Calculated properties

When Mg2PdF8 (magnesium palladium fluoride) in C2/m, #12 (temperature: 600 K) is calculated with r2SCAN, the lattice thermal conductivity (a) is 2.6 W/(m K), the lattice thermal conductivity (b) is 3.5 W/(m K) and the lattice thermal conductivity (c) is 2.9 W/(m K). When Cu2FeAlO4 (copper iron aluminum oxide) in P-3m1, #164 (temperature: 600 K) is calculated with r²SCAN+U, the lattice thermal conductivity is 12 W/(m K), the isotopically pure lattice thermal conductivity is 12 W/(m K), the lattice thermal conductivity in 100 nm grains is 8.0 W/(m K), the lattice thermal diffusivity is 3.4 mm²/s, the isochoric heat capacity is 3.60 MJ/(m³ K) and the heat capacity weighted anharmonic linewidth percent of frequency is 4.5.